* an isolated pair of neutral Al and Se atoms, lowest electronic state found, relative to the separate atoms: scalar-relativistic LDA (remark: not checked against measurements; the basis may hold a barely bound electron too tightly) interaction energy at a separation of 0.6 Å 515.1 eV
* Nb (#229), fluorine displaced off-center from the niobium lattice site: RPBE + defect scattering theory residual resistivity per atomic percent in the dilute limit 5.86 μΩ cm per at.%
* atomic Cl adsorbed on Sc/Si-terminated ScSi(010) (axes c < a < b): optB88-vdW//rev-vdW-DF2 (remark: the same calculation in rev-vdW-DF2 missed its lab check; the program warned about an electronic state) energy of adsorption (negative = exothermic) -4.87 eV, E_form using HCl gas and H2 gas as references -2.67 eV
* reaction [SbCl(OH)2] + H2O ⇌ [SbCl(OH)3]⁻ + H⁺ in aqueous solution: LC-ωPBE-D3(BJ)/SMD//B3LYP-D4 with no outer waters and a literature proton hydration energy (remark: the same calculation in ωB97M-V/SMD missed its lab check; the method's mean absolute error on like measurements is 4.1 log units) pK_a at 25 °C 7.4